We ran PBE+D3(BJ) on In2Ga2S2TeSe in P31m, #157 and found that its lattice parameter a is 6.712 angstrom and its c lattice constant is 16.44 angstrom.
We ran WC on a (100)-oriented film of Zr3Si2 (about 11 Å thick, with arsenic in place of the outermost silicon) and found that its density of states within about 0.2 eV of the Fermi energy is 1.002 states/eV per atom.
When W2S3Te in Pmc21, #26 is calculated with r²SCAN+D3(BJ), the volume per atom is 20.0 Å^3/atom.
Experimentally, TaC (phase not stated) has a mean surface energy of 1.29 J/m² (1373 K). When a (1 1 0)-oriented zinc-blende TaC surface (8.4 Å thick film) is calculated with r2SCAN (remark: doubtful: it includes the strain energy of another functional's geometry), the γ_surf is 2.41 J/m2.